Formula  Case  Functional  Remark  Result
Pd at the Σ13 (320)[001] symmetric tilt grain boundary in fcc Cu  one impurity atom per 0.69 nm²  RPBE  only its sign in r2SCAN was checked against measurements  Rice-Wang change in work of separation per solute atom, solute at its most stable site on either fracture surface (negative if embrittling) 0.20 eV
S at the Σ5 symmetric tilt grain boundary on the (210) plane with [001] tilt axis in fcc Ir  one impurity atom per 0.83 nm²  r2SCAN meta-GGA  only its sign was checked against measurements; the fracture surfaces are metastable  solute-induced change in the work of separation per solute atom in the Rice-Wang model, solute staying where cleavage leaves it (negative = embrittling) -2.70 eV; Δ(2γ_int), solute left at its as-cleaved site -0.52 J m⁻²
Si substituting for Ni at the Σ5 (310)[001] symmetric tilt grain boundary in CsCl-type NiAl  one solute atom per 0.78 nm²  GGA-PBEsol  not checked against measurements  Rice-Wang change in work of separation per solute atom, solute at its most stable site on either fracture surface (negative if embrittling) -1.10 eV
Co-segregated Cu(001)/TiN(001) coincidence interface  0.83 nm² of interface per solute atom, surface cell ratio 13:9, relative rotation 33.7°, residual TiN strain 1.5% / 1.5%  r2SCAN meta-GGA  this method missed its lab check; an idealized interface, with no sites tried inside the TiN  solute-induced change in the work of separation per solute atom in the Rice-Wang model, solute on the Cu side after fracture (negative = embrittling) 0.46 eV; areal change in interface separation energy caused by the solute, solute left on the Cu surface 0.09 J m⁻²
interstitial carbon at the coincidence interface joining Si-terminated CoSi2(111) and N-terminated WC-type TaN(0001)  0.86 nm² of interface per solute atom, surface cell ratio 7:12, relative rotation 10.9°, residual TaN strain -2.2% / -2.2%  GGA-PBEsol  the same calculation in r2SCAN missed its lab check; an idealized interface, with no sites tried inside the TaN; a lower structure may exist; the clean interface may be only metastable; a lower, rearranged form isn't counted; the conductor would break within itself first; the fracture surfaces are metastable  solute-induced change in the work of separation per solute atom in the Rice-Wang model, solute on the CoSi2 side after fracture (negative = embrittling) 1.83 eV
tungsten at the coincidence-lattice interface between Mo(110) and the N-terminated (000-1) face of wurtzite-structure AlN  0.84 nm² of interface per solute atom, surface cell ratio 6:5, relative rotation 19.5°, residual AlN strain 1.4% / -0.6%  r2SCAN meta-GGA  this method missed its lab check; an idealized interface, with no sites tried inside the AlN  solute-induced change in the work of separation per solute atom in the Rice-Wang model, solute on the Mo side after fracture (negative = embrittling) 0.02 eV; areal change in interface separation energy caused by the solute, solute left on the Mo surface 0.00 J m⁻²
Sb substituting for Si at the Σ9 (221)[1-10] symmetric tilt grain boundary in fluorite CoSi2  one impurity atom per 1.27 nm²  RPBE  not checked against measurements  solute-induced change in the work of separation per solute atom in the Rice-Wang model, solute staying where cleavage leaves it (negative = embrittling) -1.38 eV
O at the Rh Σ3 (112)[1-10] symmetric tilt GB (fcc)  one impurity atom per 0.71 nm²  RPBE  only its sign in r2SCAN was checked against measurements  solute-induced change in the work of separation per solute atom in the Rice-Wang model, solute staying where cleavage leaves it (negative = embrittling) -2.19 eV